Calculated properties

MgZnS$_2$ (Pmn2$_1$) by r²SCAN → average phonon frequency of the Mg atoms 266 cm-1, average phonon frequency of the Zn atoms 144 cm-1, average phonon frequency of the S atoms 255 cm-1
RbAgZrSeS$_2$ (P2$_1$/m), absolute temperature 300 K by r²SCAN+rVV10 → median v$_g$ (heat carriers, highest-κ direction) 1.7 km/s, median τ of heat-carrying phonons along the κ$_{max}$ direction 7.3 ps
TiSnO$_4$ (I$\bar{4}$m2) by r²SCAN → energy above the hull (EAH) 82 meV/atom, E$_{coh}$ 5.73 eV atom⁻¹, mass density 5.06 g cm⁻³, formation energy E$_f$ calculated with spin–orbit coupling (SOC) -2.512 eV atom⁻¹
orthorhombic Ca2Si (Pnma) by HSE06 + spin-orbit coupling → thermoelectric power of the undoped crystal at 600 K -183 μV K⁻¹, thermoelectric power of the undoped crystal at 900 K -165 μV K⁻¹
orthorhombic gadolinium(III) fluoride, absolute temperature 600 K by r²SCAN → lattice thermal conductivity κ$_L$ 2.2 W m-1 K-1, lattice thermal conductivity without isotope scattering 2.2 W m-1 K-1, phonon thermal conductivity for a grain size of 100 nm 1.9 W m-1 K-1, phonon thermal diffusivity D$_{ph}$ 0.69 mm²/s, C$_V$ 3.18 MJ/(m³ K), heat-capacity-weighted mean anharmonic linewidth relative to frequency (%) 6.3
SrMg$_2$Al$_2$N$_4$ (Cm) by r²SCAN (remark: without LO-TO splitting) → highest Γ-point phonon frequency 775 cm-1
Y2Pt2O7 (Fd-3m), at 600 K by r²SCAN → third-order force as a percentage of the second-order force for classical thermal displacements 17, 4ph percentage of the scattering rate of heat-carrying modes 7, 100 × κ$_C$/(κ$_P$ + κ$_C$) 6
YAg$_3$P$_2$S$_8$ (C2/c), absolute temperature 300 K by r²SCAN → lattice thermal conductivity κ$_L$ 0.58 W m-1 K-1, lattice thermal conductivity without isotope scattering 0.58 W m-1 K-1, phonon thermal conductivity for a grain size of 100 nm 0.50 W m-1 K-1, phonon thermal diffusivity D$_{ph}$ 0.36 mm²/s, C$_V$ 1.64 MJ/(m³ K), heat-capacity-weighted mean anharmonic linewidth relative to frequency (%) 7.4
Na$_4$La$_3$CeS$_8$ (R$\bar{3}$m), absolute temperature 300 K by r²SCAN+rVV10 → median mean free path of heat-carrying phonons 22 nm, median group velocity of heat-carrying phonons 2.4 km/s, median τ of heat-carrying phonons 8.7 ps
LaCoB$_3$O$_7$ (Cmme), absolute temperature 300 K by r²SCAN+U → frequency ω at which the normalized cumulative κ$_L$ reaches 50% 90 cm-1, frequency ω at which the normalized cumulative κ$_L$ reaches 90% 491 cm-1
Ba$_2$Ge$_5$Si$_3$O$_{18}$ (P$\bar{6}$) by r²SCAN (remark: has imaginary modes) → maximum imaginary frequency in the phonon spectrum (given as negative) -28 cm-1, highest phonon frequency ω$_{max}$ 1133 cm-1, highest zone-center longitudinal optical phonon frequency 1133 cm-1
B2 nickel monosilicide (Pm$\bar{3}$m) by r²SCAN → √⟨u²⟩ per Cartesian component for Ni at 0 K 0.050 Å, √⟨u²⟩ per Cartesian component for Si at 0 K 0.052 Å
ZrMn$_2$ (P6$_3$/mmc) by r²SCAN → mean onsite force constant of the zirconium atoms 136 N/m, mean onsite force constant of the manganese atoms 127 N/m
NiAl$_2$GeO$_6$ (R3), absolute temperature 300 K by r²SCAN+U → median mean free path of heat-carrying phonons 88 nm, median group velocity of heat-carrying phonons 5.0 km/s, median τ of heat-carrying phonons 16 ps
Mg2SnGeP4 (I-4) by r²SCAN → phonon free energy F$_{ph}$(50 K) 45 meV/atom, phonon free energy F$_{ph}$(100 K) 42 meV/atom, phonon free energy F$_{ph}$(200 K) 29 meV/atom, phonon free energy F$_{ph}$(298 K) 6 meV/atom, phonon free energy F$_{ph}$(600 K) -105 meV/atom, phonon free energy F$_{ph}$(1000 K) -310 meV/atom
TiSi2O6 (C2/c) by r²SCAN → root mean square displacement (RMSD) of O along the crystallographic a axis at 298 K 0.080 Å, u$_{rms}$(O) along b at 298 K 0.093 Å, u$_{rms}$,∥c(O, 298 K) 0.084 Å